First-principles data

HSE06 gives As4 Be1 Ge2 Zn1 [I-42m, tetragonal] a phonon mean free path at 50% cumulative lattice thermal conductivity at 300 K (BTE, HSE06) of 279.1 nm and a 4ph share of the total scattering rate of heat-carrying phonons at 300 K (HSE06 phonon BTE) of 7.3 %.
HSE06 predicts that Cs2Sn5Si3B16N16F24 [P1] has a high-frequency dielectric constant of 2.39, a minimum optical phonon frequency at q = 0 of 5 cm^-1 and a highest zone-centre vibrational frequency including the LO shift of 1552 cm^-1.
r²SCAN predicts that CaYIr4 [F-43m] has a density ρ of 13.97 g/cm3, a formation energy ΔEcp relative to the most competing phases of -2 meV per atom, a cohesive energy of the solid of 6.49 eV atom⁻¹ and an electronic density of states at the Fermi level N(EF) of 0.89 per eV per atom.
r²SCAN predicts that Cu15 Ge1 S24 Zn8 [P3m1, trigonal] has a G-modulus of 25 GPa and a Young's modulus of elasticity of 69 GPa.
HSE06+D3 predicts that C10H17 [P-1, triclinic] has a calculated E_gap of 3.72 eV.
HSE06 predicts that Al6 As10 Ga3 Li1 Sn1 [R3m, rhombohedral] has a calculated E_gap of 1.64 eV.
r²SCAN predicts that Ga5 Mg1 O8 [P4_332, cubic] has a density ρ of 5.67 g/cm3, a formation energy ΔEcp relative to the most competing phases of 105 meV per atom, a cohesive energy of the solid of 4.85 eV atom⁻¹ and an electronic density of states at the Fermi level N(EF) of 0.08 per eV per atom.
r²SCAN predicts that B1 Be1 N1 Zr2 [P6_3/mmc, hexagonal] has an electrical resistivity at 300 K of 15.8 micro-ohm cm.
r²SCAN gives Ge1 Lu5 Pb3 [Cmc2_1, orthorhombic] a density ρ of 10.97 g/cm3, a cohesive energy of the solid of 4.44 eV atom⁻¹ and an electronic density of states at the Fermi level N(EF) of 0.327 per eV per atom.
TASK predicts that Al16 Ba8 O31 [C2, monoclinic] has a calculated difference between the minimum direct gap and the fundamental gap with the TASK functional of 0.02 eV.
HSE06 gives Al1 Li1 N16 Si7 W4 [R-3m, rhombohedral] a calculated band gap with SOC of 2.41 eV.
G₀W₀@PBEsol gives Be2 C5 Ta4 [P-3m1, trigonal] (start: PBEsol) a PBEsol+G0W0 quasiparticle lifetime of electrons 2 eV above the Fermi level of 10.7 fs, a hot-electron inelastic scattering length at 2 eV by G0W0 starting from PBEsol of 5.4 nm, a hole lifetime at 2 eV (G0W0 on PBEsol) of 14.0 fs, a hot-hole inelastic scattering length at 2 eV by G0W0 starting from PBEsol of 7.1 nm and a hot-electron inelastic scattering length at 5 eV by G0W0 starting from PBEsol of 1.5 nm.
r²SCAN predicts that Mo1 O4 Zn1 [P-1, triclinic] has a density ρ of 4.34 g/cm3, a formation energy ΔEcp relative to the most competing phases of -24 meV per atom and a cohesive energy of the solid of 5.06 eV atom⁻¹. In the lab, it shows a density of 4.34 g/cm³.
r²SCAN+rVV10 predicts that Bi1 Cs2 Sb1 [P2_12_12_1, orthorhombic] has a bulk modulus B0 of 13 GPa.
r²SCAN, Reuss's bound at 300 K gives V3Cr3GeSi [Ia-3] a bulk modulus (Reuss bound) at 300 K calculated with r²SCAN of 223.9 GPa.
r²SCAN+D4 predicts that CdGeTe3 [R3m] has a cell volume per atom of 27.7 Å³ per atom.
r²SCAN gives C1 O1 Si1 Zn1 [R3m, rhombohedral] (temperature: 300, grain: 20) a c-axis lattice thermal conductivity at 300 K from the Boltzmann transport equation with r2SCAN of 31.89 W/m-K.
r²SCAN+U gives NaYVWO6 [P21] a formation energy from the elements of -2.75 eV atom⁻¹.
HSE06+D3 predicts that Al1 Li1 P2 S6 [P-31c, trigonal] has a calculated minimum direct band gap of 3.73 eV, a density ρ of 2.58 g/cm3 and a formation energy ΔEcp relative to the most competing phases of -27 meV per atom.
r²SCAN+rVV10 gives Ba1 Ge2 Se2 Te3 [Fd-3m, cubic] (temperature: 300) a maximum directional lattice thermal conductivity at 300 K from the Boltzmann transport equation with r2SCAN of 0.38 W/m-K, a directionally averaged lattice thermal conductivity κl at 300 K for a monoisotopic composition (Peierls–Boltzmann equation, r2SCAN) of 0.38 W/m-K, a 4-phonon to total scattering rate ratio for heat-carrying modes (phonon BTE, r2SCAN, 300 K) of 17.3 %, a phonon MFP at 50% of cumulative κL at 300 K from the Boltzmann transport equation with r2SCAN of 18.4 nm, a κL along a at 300 K (BTE, r2SCAN) of 0.38 W/m-K and a κL along b at 300 K (r2SCAN, phonon BTE) of 0.38 W/m-K.
evGW0 gives Ga6 S4 Se4 Te1 [Pmmn, orthorhombic] a calculated E_gap of 2.20 eV.
r²SCAN, for the best-conducting or the mean polarisation predicts that Au2 Cd1 Cs2 [Immm, orthorhombic] (remark: above a zero of ε1 at 2.86 eV that is too damped to count) has a lowest plasmon energy for the electric field along the most conductive direction or averaged over directions of 6.98 eV.
HSE06 gives CaHf2O2N2 [R-3m] a calculated E_gap of 3.03 eV.
r²SCAN+rVV10 gives Ga3N2O2F11 [C2/c] a formation energy from the elements of -2.14 eV atom⁻¹.